DFT results

m-HfO2, sulfur-copper pair (S_O–Cu_i), charge +2, spin 1/2, on the O site with 3 Hf at a mean 2.08 Å, about C1 symmetry, nucleus: S with 1 Cu at 2.25 Å and 3 Hf at 2.40 to 2.49 Å, part of the defect, 2.25 Å from the atom with the most spin / DD-PBE0 on HSE06 geometries / CQ(³³S) -17.6 MHz / spin density integrated over the atom's Voronoi cell 0.139 electrons
C (space group Fd-3m), Ge on C's site next to S on C's site, charge -1, spin 1/2, about Cs symmetry, nucleus: S with 3 C at 1.71 to 1.97 Å and 1 Ge at 1.98 Å, part of the defect, 1.97 Å from the atom with the most spin / hybrid DFT (HSE06) / CQ(³³S) -19.0 MHz / EFG asymmetry parameter η 0.20 / spin density integrated over the atom's Voronoi cell 0.268 electrons / local s-channel spin population (PAW-sphere projection) 0.025 electrons / integrated p spin density inside the atomic PAW sphere 0.156 electrons / Nd↑ − Nd↓ in the atom's PAW sphere 0.039 electrons